DFT results

At the r2SCAN+rVV10 level, the reaction B-C + HF → B-F + H-C of one molecule with one B-C bond in amorphous SiBCN with 8% H (modelled as Si28B24N54C8H10) (at one 1.59 Å bond picked for a low transition state, with the attacked B bonded to 2 N and 1 C, and the leaving C to 3 B and 1 Si at angles of 99°, 116° and 126° to the bond, in the product) (remark: the glass is a bond-switching model) shows a leaving-group distance d(B–C_lg) at the attacked B of 2.81 Å, a B(attacked)–F(molecule) distance of 1.38 Å, an interatomic distance between the reacting molecule's F and the migrating H of 1.89 Å and a distance between the leaving C and the transferred H of 1.07 Å.